ordered Cd0.25Hg0.25Zn0.5Te in Cm, -1% uniaxial strain along [100] / Stillinger-Weber (force field) / lowest zone-center optical phonon frequency (negative if imaginary): 46.68 1/cm
Au3Ge in Pm-3m / DFT-LDA / lowest zone-center optical phonon frequency (negative if imaginary): 63.97 1/cm
Bi2Zr3 in R-3m / GGA-PBEsol / lowest zone-center optical phonon frequency (negative if imaginary): 47.82 1/cm
GaIn2Sb3 in Imm2 / r²SCAN / lowest zone-center optical phonon frequency (negative if imaginary): 43.42 1/cm / direction-averaged lattice contribution to the thermal conductivity at 300 K: 12.78 W/m-K / orientation-averaged phonon thermal conductivity at 300 K for isotopically pure material: 12.87 W/m-K
ZrSrSi2O7 in C2, on the lattice of SrZrGe2O7 / GGA-PBEsol / lowest zone-center optical phonon frequency (negative if imaginary): 29.04 1/cm / ε∞ (isotropic average): 3.432 / mean long-wavelength refractive index: 1.853
Mg3ZnSe4 in R-3m / MACE-MPA-0 (machine-learned potential) / lowest zone-center optical phonon frequency (negative if imaginary): 50.59 1/cm
GeHf2C3 in P3m1 / GGA-PBEsol / lowest zone-center optical phonon frequency (negative if imaginary): 32.65 1/cm
Mg2CdS2Se in R3m, at 8 GPa / PET-OMat-S+D3(BJ) (machine-learned potential) / lowest zone-center optical phonon frequency (negative if imaginary): 14.76 1/cm
Sc2SnO5 in Cmc21 / HSE / lowest zone-center optical phonon frequency (negative if imaginary): -133.4 1/cm
ordered HgSn0.5Ge0.5As2 in I-42m / GGA-PBEsol / lowest zone-center optical phonon frequency (negative if imaginary): 14.41 1/cm
ordered Ga0.5Al0.5Se in P-6m2, on the lattice of GaAlTe2 / PET-OMAD-S+D3(BJ) (machine-learned potential) / lowest zone-center optical phonon frequency (negative if imaginary): -26.20 1/cm
GaZn2LiS4 in I-42m / r2SCAN+D4 / lowest zone-center optical phonon frequency (negative if imaginary): 102.3 1/cm / ε∞ (isotropic average): 5.038 / mean long-wavelength refractive index: 2.244 / birefringence (ne − no): 0.026
NiTaTi in Fmmm / EAM (force field) / lowest zone-center optical phonon frequency (negative if imaginary): 79.96 1/cm
silicon(IV) oxide in C222_1, +1.2% shear strain between [100] and [010] / GGA-PBEsol / lowest zone-center optical phonon frequency (negative if imaginary): 41.18 1/cm / ε∞ (isotropic average): 2.228 / mean long-wavelength refractive index: 1.493; vs observed: unstrained SiO2 (amorphous): electronic permittivity = 2.13 (293 K, square of refractive index); unstrained SiO2 (amorphous, silica glass): refractive index = 1.459 (fibre)
MgY3N in Pm-3m / PET-OMAD-S (machine-learned potential) / lowest zone-center optical phonon frequency (negative if imaginary): 123.5 1/cm
ordered In0.4Al0.6P0.4As0.6 in R3m / PET-MAD-S 1.6 (machine-learned potential) / lowest zone-center optical phonon frequency (negative if imaginary): 42.56 1/cm / direction-averaged lattice contribution to the thermal conductivity at 300 K: 21.89 W/m-K / lattice contribution to the thermal conductivity normal to the c axis at 300 K: 27.14 W/m-K / orientation-averaged phonon thermal conductivity at 300 K for isotopically pure material: 21.92 W/m-K